Calculated properties

crystal, symmetry, theory, result
Sr2Co(CO3)F5, P21/c, r2SCAN+U, electron density-of-states effective mass 26 mₑ; NC (300 K) 3.3e+21 cm^-3; energy separation between the two lowest conduction bands 0.00 eV; valence-band hole effective mass 7.9 mₑ; DOS effective mass m*_DOS (holes) 12 mₑ; effective valence band density of states (300 K) 9.9e+20 cm^-3
Cs2CeHoSe4, P-3m1, r2SCAN+rVV10, electron density-of-states effective mass 0.96 mₑ; NC (300 K) 2.4e+19 cm^-3; CB1–CB2 separation within the CBM spin channel 0.14 eV; absolute energy difference between the majority- and minority-spin conduction band edges 0.09 eV; valence-band hole effective mass 36 mₑ; DOS effective mass m*_DOS (holes) 12 mₑ
CaBiO3, No. 15, DFT-r2SCAN, electron density-of-states effective mass 0.63 mₑ; NC (300 K) 1.2e+19 cm^-3; energy separation between the two lowest conduction bands 1.57 eV; valence-band hole effective mass 2.5 mₑ; DOS effective mass m*_DOS (holes) 6.7 mₑ; effective valence band density of states (300 K) 4.4e+20 cm^-3
Na2CaCdSb2, No. 26, r2SCAN+rVV10, electron density-of-states effective mass 0.16 mₑ; NC (300 K) 1.6e+18 cm^-3; energy separation between the two lowest conduction bands 0.32 eV; valence-band hole effective mass 0.41 mₑ; DOS effective mass m*_DOS (holes) 1.2 mₑ; effective valence band density of states (300 K) 3.2e+19 cm^-3
BaGeB2Se6, P1, DFT-r2SCAN, electron density-of-states effective mass 3.2 mₑ; NC (300 K) 1.4e+20 cm^-3; energy separation between the two lowest conduction bands 0.54 eV; valence-band hole effective mass 1.3 mₑ; DOS effective mass m*_DOS (holes) 3.7 mₑ; effective valence band density of states (300 K) 1.8e+20 cm^-3
CaAu2F8, No. 58, DFT-r2SCAN, electron density-of-states effective mass 12 mₑ; NC (300 K) 1e+21 cm^-3; energy separation between the two lowest conduction bands 0.00 eV; valence-band hole effective mass 12 mₑ; DOS effective mass m*_DOS (holes) 23 mₑ; effective valence band density of states (300 K) 2.7e+21 cm^-3
Sr2Mn3(HPO4)2(PO4)2, No. 14, r2SCAN+U, electron density-of-states effective mass 0.52 mₑ; NC (300 K) 9.3e+18 cm^-3; CB1–CB2 separation within the CBM spin channel 0.55 eV; DOS effective mass m*_DOS (holes) 16 mₑ; effective valence band density of states (300 K) 1.5e+21 cm^-3; separation of the two highest valence bands in the VBM spin channel 0.12 eV
SrFeSn(PO4)3, No. 148, r2SCAN+U, electron density-of-states effective mass 44 mₑ; NC (300 K) 7.3e+21 cm^-3; CB1–CB2 separation within the CBM spin channel 0.00 eV; valence-band hole effective mass 13 mₑ; DOS effective mass m*_DOS (holes) 16 mₑ; effective valence band density of states (300 K) 1.6e+21 cm^-3
NaTbSi2O6, No. 2, DFT-r2SCAN, electron density-of-states effective mass 0.56 mₑ; NC (300 K) 1e+19 cm^-3; energy separation between the two lowest conduction bands 1.47 eV; valence-band hole effective mass 3.9 mₑ; DOS effective mass m*_DOS (holes) 6.1 mₑ; effective valence band density of states (300 K) 3.7e+20 cm^-3
Pr2NCl3, No. 72, DFT-r2SCAN, electron density-of-states effective mass 2.5 mₑ; NC (300 K) 1e+20 cm^-3; energy separation between the two lowest conduction bands 0.00 eV; valence-band hole effective mass 3.2 mₑ; DOS effective mass m*_DOS (holes) 7.6 mₑ; effective valence band density of states (300 K) 5.2e+20 cm^-3
RbSrPuCl6, No. 163, r2SCAN+rVV10, electron density-of-states effective mass 18 mₑ; NC (300 K) 1.9e+21 cm^-3; CB1–CB2 separation within the CBM spin channel 0.00 eV; absolute energy difference between the majority- and minority-spin conduction band edges 1.65 eV; DOS effective mass m*_DOS (holes) 24 mₑ; effective valence band density of states (300 K) 2.9e+21 cm^-3
dolomite-type MgSn(BO3)2, -, DFT-r2SCAN, electron density-of-states effective mass 0.75 mₑ; NC (300 K) 1.6e+19 cm^-3; energy separation between the two lowest conduction bands 2.70 eV; valence-band hole effective mass 3.4 mₑ; DOS effective mass m*_DOS (holes) 13 mₑ; effective valence band density of states (300 K) 1.1e+21 cm^-3